gas-phase dissociative ionization e⁻ + WO(NMe2) → WO⁺ + NMe2 + 2 e⁻ / B2GP-PLYP-D3(BJ)//ωB97X-D3(BJ) (remark: not checked against measurements) / Eth (thermochemical, 0 K) 11.48 eV
gas-phase dissociative electron attachment e⁻ + SiMe3(nBu) → SiMe3⁻ + nBu / PBE0-D3(BJ)//ωB97X-D3(BJ) (remark: not checked against measurements) / Eth (thermochemical, 0 K) 2.91 eV
reaction ZrCl₂(OH)₂(g) + e⁻ → ZrCl₂(OH)⁻(g) + OH(g) / B2GP-PLYP-D3(BJ)//ωB97X-D3(BJ) (remark: not checked against measurements) / Eth (thermochemical, 0 K) 4.44 eV
gas-phase dissociative ionization e⁻ + SiMeEt → SiEt⁺ + CH3 + 2 e⁻ / B2GP-PLYP-D3(BJ)//ωB97X-D3(BJ) (remark: not checked against measurements) / Eth (thermochemical, 0 K) 9.84 eV
H⁻ formation from gaseous GeH₃I by electron-induced ion-pair dissociation, leaving GeH₂I⁺ / CCSD(T)//ωB97X-D3(BJ) (remark: not checked against measurements) / Eth (thermochemical, 0 K) 10.41 eV
gas-phase dissociative ionization e⁻ + MoOCl(OMe) → MoO(OMe)⁺ + Cl + 2 e⁻ / CCSD(T)//ωB97X-D3(BJ) (remark: not checked against measurements; some of this molecule's thresholds have a large triples correction) / Eth (thermochemical, 0 K) 11.99 eV
reaction MoF₂(NH₂)(g) + e⁻ → MoF₂⁻(g) + NH₂(g) / r²SCAN-D4//ωB97X-D3(BJ) (remark: not checked against measurements; a ground state's spin is unsure) / Eth (thermochemical, 0 K) 2.32 eV
dissociative electron capture by gaseous CH₂ClBr to give CHClBr⁻ and atomic hydrogen / r²SCAN-D4//ωB97X-D3(BJ) (remark: not checked against measurements) / Eth (thermochemical, 0 K) 2.47 eV
the gas-phase dissociative ionization e⁻ + LaCl3(PH3) → LaCl3⁺ + PH3 + 2 e⁻ / B2GP-PLYP-D3(BJ)//ωB97X-D3(BJ) (remark: not checked against measurements) / Eth (thermochemical, 0 K) 10.92 eV
the gas-phase dissociative ionization e⁻ + borazine → H5B3N3 (SMILES [B]1NBNBN1) + H⁺ + 2 e⁻ / ωB97M-V//ωB97X-D3(BJ) (remark: not checked against measurements) / Eth (thermochemical, 0 K) 18.11 eV
gas-phase dissociative ionization e⁻ + Si(OH)(OtBu) → Si(OtBu) + OH⁺ + 2 e⁻ / PBE0-D3(BJ)//ωB97X-D3(BJ) (remark: not checked against measurements) / Eth (thermochemical, 0 K) 18.06 eV
ZrCl₃⁺ + NC₄H₈ + 2e⁻ channel in electron ionization of gas-phase ZrCl₃(NC₄H₈), ligand: pyrrolidino / B2GP-PLYP-D3(BJ)//ωB97X-D3(BJ) (remark: not checked against measurements) / Eth (thermochemical, 0 K) 11.83 eV
gas-phase dissociative electron attachment e⁻ + HfCp(NH2)2 → HfCp(NH2) + NH2⁻ / PBE0-D3(BJ)//ωB97X-D3(BJ) (remark: not checked against measurements) / Eth (thermochemical, 0 K) 3.85 eV
the gas-phase dissociative electron attachment e⁻ + Mo(allyl)(CO) → Mo(CO) + allyl⁻ / r²SCAN-D4//ωB97X-D3(BJ) (remark: not checked against measurements; a ground state's spin is unsure) / Eth (thermochemical, 0 K) 2.45 eV
the gas-phase dissociative ionization e⁻ + AlCl2(OH2) → AlCl(OH2) + Cl⁺ + 2 e⁻ / B2GP-PLYP-D3(BJ)//ωB97X-D3(BJ) (remark: not checked against measurements) / Eth (thermochemical, 0 K) 16.38 eV
gas-phase dissociative ionization e⁻ + P(OEt)3 → P(OEt)2⁺ + OEt + 2 e⁻ / B2GP-PLYP-D3(BJ)//ωB97X-D3(BJ) (remark: not checked against measurements; a structure keeps a stray imaginary mode) / Eth (thermochemical, 0 K) 10.08 eV
gas-phase dissociative attachment (e + Ga(OH)₂ → OH⁻ + Ga(OH)) / B2GP-PLYP-D3(BJ)//ωB97X-D3(BJ) (remark: not checked against measurements) / Eth (thermochemical, 0 K) 0.42 eV
the gas-phase ion-pair formation e⁻ + SnMe3(acac) → SnMe2(acac)⁺ + CH3⁻ + e⁻, acac: acetylacetonato / ωB97M-V//ωB97X-D3(BJ) (remark: not checked against measurements) / Eth (thermochemical, 0 K) 7.70 eV
the gas-phase dissociative ionization e⁻ + SiF2(SMe) → SiF(SMe)⁺ + F + 2 e⁻ / B2GP-PLYP-D3(BJ)//ωB97X-D3(BJ) (remark: not checked against measurements) / Eth (thermochemical, 0 K) 13.55 eV
gas-phase dissociative electron attachment e⁻ + YCl2(OMe) → YCl2 + OCH3⁻ / r²SCAN-D4//ωB97X-D3(BJ) (remark: not checked against measurements) / Eth (thermochemical, 0 K) 3.48 eV
dissociative electron attachment to gas-phase TeBr₂ yielding Br⁻ and TeBr / CCSD(T)//ωB97X-D3(BJ) (remark: not checked against measurements) / Eth (thermochemical, 0 K) -1.27 eV
gas-phase ion-pair formation e⁻ + SiH(OMe)3 → Si(OMe)3⁺ + H⁻ + e⁻ / CCSD(T)//ωB97X-D3(BJ) (remark: not checked against measurements) / Eth (thermochemical, 0 K) 9.46 eV
gas-phase dissociative electron attachment e⁻ + MgH(NHMe) → Mg(NHMe) + H⁻ / B2GP-PLYP-D3(BJ)//ωB97X-D3(BJ) (remark: not checked against measurements) / Eth (thermochemical, 0 K) 2.36 eV
gas-phase dissociative ionization e⁻ + SnMe3(OSiH3) → SnMe2(OSiH3) + CH3⁺ + 2 e⁻ / ωB97M-V//ωB97X-D3(BJ) (remark: not checked against measurements) / Eth (thermochemical, 0 K) 12.70 eV
the gas-phase dissociative electron attachment e⁻ + Mo(CO)2(CNMe) → Mo(CO)2 + CNMe⁻ (as loosely held pieces), CNMe: methyl isocyanide / PBE0-D3(BJ)//ωB97X-D3(BJ) (remark: not checked against measurements; a ground state's spin is unsure) / Eth (thermochemical, 0 K) 2.94 eV
H⁻ formation from gaseous C₂H₃ by electron-induced ion-pair dissociation, leaving C₂H₂⁺, parent molecule: vinyl radical / ωB97M-V//ωB97X-D3(BJ) (remark: not checked against measurements) / Eth (thermochemical, 0 K) 11.93 eV
reaction AuCl(C₂H₄)(g) + e⁻ → AuCl⁻(g) + C₂H₄(g) / r²SCAN-D4//ωB97X-D3(BJ) (remark: not checked against measurements) / Eth (thermochemical, 0 K) 0.07 eV
dissociative electron capture by gaseous HC₃N to give NCCC⁻ and atomic hydrogen, parent molecule: cyanoacetylene / B2GP-PLYP-D3(BJ)//ωB97X-D3(BJ) (remark: not checked against measurements) / Eth (thermochemical, 0 K) 1.44 eV
the gas-phase dissociative ionization e⁻ + ZnEt2(SMe2) → ZnEt2⁺ + Me2S + 2 e⁻ / B2GP-PLYP-D3(BJ)//ωB97X-D3(BJ) (remark: not checked against measurements) / Eth (thermochemical, 0 K) 8.39 eV
gas-phase ion-pair formation e⁻ + Si(NMe2)3(NEtMe) → Si(NMe2)2(NEtMe)⁺ + NMe2⁻ + e⁻ / ωB97M-V//ωB97X-D3(BJ) (remark: not checked against measurements) / Eth (thermochemical, 0 K) 8.61 eV
gas-phase ion-pair formation e⁻ + SnMe(NH2)3 → SnMe(NH2)2⁺ + NH2⁻ + e⁻ / B2GP-PLYP-D3(BJ)//ωB97X-D3(BJ) (remark: not checked against measurements) / Eth (thermochemical, 0 K) 8.76 eV
reaction C₂F₃(g) + e⁻ → CF₂(g) + CF⁺(g) + 2e⁻, parent molecule: trifluorovinyl radical / PBE0-D3(BJ)//ωB97X-D3(BJ) (remark: not checked against measurements) / Eth (thermochemical, 0 K) 12.57 eV